{"formula": "gaseous SiPhF2⁺", "case": "singlet, cation of: difluoro(phenyl)silicon", "xc": "ωB97X-D3(BJ)", "center–ligand internuclear distance R(Si–C) [Å]": 1.761, "center–ligand internuclear distance R(Si–F) [Å]": 1.544, "carbon–silicon–fluorine angle [deg]": 123, "θ(F–Si–F) [deg]": 113}
{"formula": "first transition state in the aqueous cleavage of the Si-C bond of Si(OH)2F-CH2SiH3 (a cluster model of SiC or SiCO) by HF2⁻", "case": "3 further explicit waters, etchant at 1 mol/L, associative path; at this point: Si-F forms and H transfer", "xc": "B3LYP-D4/C-PCM", "Si-C bond distance (bond to the leaving group) [Å]": 1.849, "abs(ν_imag) [cm-1]": 140, "Si-F distance (forming bond) [Å]": 2.449, "angle between the incoming and leaving groups at the reaction center [deg]": 83}
{"formula": "transition state of the gas-phase ligand exchange Ni(CH2CHCH2)Cp + SiH2Cl2 → NiCpCl + SiH2ClCH2CHCH2", "case": "triplet pathway", "xc": "ωB97X-D3(BJ)", "Si-C distance (forming bond) [Å]": 2.47, "Si–C Mayer bond order (forming bond)": 0.41}
{"formula": "transition state of the gas-phase silylation Ru(CH3)Cp(CO)2 + Si2H6 → Ru(SiH3)Cp(CO)2 + SiH3CH3", "case": "on the singlet potential energy surface", "xc": "ωB97X-D3(BJ)", "Si-C distance (forming bond) [Å]": 2.19, "Si–C Mayer bond order (forming bond)": 0.53}
{"formula": "gaseous SiEt⁺", "case": "singlet, cation of: ethylsilicon", "xc": "ωB97X-D3(BJ)", "center–ligand internuclear distance R(Si–C) [Å]": 1.814}
{"formula": "the second transition state in the aqueous cleavage of the Si-C bond of Si(OH)3-CH2SiH3 (a cluster model of SiC or SiCO) by HF2⁻", "case": "4 further explicit waters, etchant at 1 mol/L, associative path; at this point: Si-C breaks and 3 H transfers", "xc": "B3LYP-D4/C-PCM", "Si-C bond distance (bond to the leaving group) [Å]": 2.794, "abs(ν_imag) [cm-1]": 312}
{"formula": "intermediate in the aqueous oxidation of the Si-C bond of Si(OH)3-CH2SiH3 (a cluster model of SiC or SiCO) by H2O2", "case": "3 further explicit waters, etchant at 1 mol/L, multistep oxidation; at this point: adduct", "xc": "B3LYP-D4/C-PCM", "Si-C bond distance (bond to the leaving group) [Å]": 1.883}
{"formula": "second transition state in the aqueous cleavage of the Si-C bond of Si(OH)3-C2H5 (a cluster model of a low-k film, as made or after a plasma) by OH⁻", "case": "3 further explicit waters, etchant at 1 mol/L, associative path; at this point: Si-C breaks and H transfer", "xc": "B3LYP-D4/C-PCM", "Si-C bond distance (bond to the leaving group) [Å]": 2.553, "abs(ν_imag) [cm-1]": 1000}
{"formula": "first transition state in the aqueous cleavage of the Si-C bond of SiF3-CH2SiH3 (a cluster model of SiC or SiCO) by acid hydrolysis with H3O⁺", "case": "3 further explicit waters, etchant at 1 mol/L, associative path; at this point: Si-O forms", "xc": "B3LYP-D4/C-PCM", "remark": "the vibrations don't confirm a saddle", "Si-C bond distance (bond to the leaving group) [Å]": 1.818, "abs(ν_imag) [cm-1]": 26, "Si-O distance (forming bond) [Å]": 2.938, "angle between the incoming and leaving groups at the reaction center [deg]": 81}
{"formula": "gaseous Si(nBu)F3⁺", "case": "doublet, cation of: butyltrifluorosilane", "xc": "ωB97X-D3(BJ)", "center–ligand internuclear distance R(Si–C) [Å]": 1.936, "center–ligand internuclear distance R(Si–F) [Å]": 1.563, "minimum C-Si-F angle [deg]": 106, "max. bond angle C-Si-F [deg]": 107, "smallest fluorine–silicon–fluorine angle [deg]": 111, "θ_max(F–Si–F) [deg]": 112}
{"formula": "gaseous SiPhCl3⁺", "case": "doublet, cation of: trichloro(phenyl)silane", "xc": "ωB97X-D3(BJ)", "center–ligand internuclear distance R(Si–C) [Å]": 1.886, "center–ligand internuclear distance R(Si–Cl) [Å]": 2.004, "minimum C-Si-Cl angle [deg]": 106, "max. bond angle C-Si-Cl [deg]": 109, "smallest chlorine–silicon–chlorine angle [deg]": 111, "θ_max(Cl–Si–Cl) [deg]": 112}
{"formula": "first transition state in the aqueous cleavage of the Si-C bond of Si(OH)3-CH2SiH3 (a cluster model of SiC or SiCO) by acid hydrolysis with H3O⁺", "case": "1 further explicit water, etchant at 1 mol/L, dissociative path; at this point: H transfer", "xc": "B3LYP-D4/C-PCM", "Si-C bond distance (bond to the leaving group) [Å]": 1.920, "abs(ν_imag) [cm-1]": 1262}
{"formula": "gaseous SiMeCl3⁻", "case": "doublet, anion of: trichloro(methyl)silane", "xc": "ωB97X-D3(BJ)", "Si–C distance [Å]": 1.886, "distance from the Si centre to the nearest ligand Cl atom [Å]": 2.125, "largest Si–Cl separation between centre and ligand [Å]": 2.284, "minimum C-Si-Cl angle [deg]": 96, "max. bond angle C-Si-Cl [deg]": 104, "smallest chlorine–silicon–chlorine angle [deg]": 98}
{"formula": "the first transition state in the aqueous cleavage of the Si-C bond of SiF3-CH3 (a cluster model of a low-k organosilicate) by HF2⁻", "case": "1 further explicit water, etchant at 1 mol/L, associative path; at this point: Si-F forms and H transfer", "xc": "B3LYP-D4/C-PCM", "Si-C bond distance (bond to the leaving group) [Å]": 1.828, "abs(ν_imag) [cm-1]": 84, "Si-F distance (forming bond) [Å]": 2.448, "angle between the incoming and leaving groups at the reaction center [deg]": 84}
{"formula": "intermediate in the aqueous cleavage of the Si-C bond of SiF3-CH(SiH3)2 (a cluster model of SiC or SiCO) by water", "case": "3 further explicit waters, in pure water, associative path; at this point: adduct", "xc": "B3LYP-D4/C-PCM", "Si-C bond distance (bond to the leaving group) [Å]": 1.912}
{"formula": "the reactant complex of the gas-phase ligand exchange SiCl(CH3)3 + BH3 → SiHCl(CH3)2 + BH2CH3", "case": "singlet", "xc": "ωB97X-D3(BJ)", "Si–C distance (bond broken in the reaction) [Å]": 1.85, "MBO(Si–C) for the bond broken during the reaction": 1.18, "B–H distance (bond broken in the reaction) [Å]": 1.20, "MBO(B–H) for the bond broken during the reaction": 0.95, "distance between the Si and H atoms that become bonded in the reaction [Å]": 3.14, "Mayer bond order (MBO) of the Si–H bond created during the reaction": 0.00}